Calculated properties

Task: estimate the transition-state theory on HSE06-D3(BJ)//r²SCAN+rVV10 result for the reaction PH2C(CH3)3(g) → PHC(CH3)3* + H* (dissociative adsorption) at the two atoms of one dimer (bare Si and bare Si) on clean Si(001)-2×1 (2.36 nm² cell) (remark: r2SCAN+rVV10 missed its lab check on barriers).
Answer: log10(k/s⁻¹) from the adsorbed state at 400 °C 6.9, log10(k/s⁻¹) from the adsorbed state at 600 °C 8.3, log10(k/s⁻¹) from the adsorbed state at 800 °C 9.2 and log10(k/s⁻¹) from the adsorbed state at 1000 °C 9.9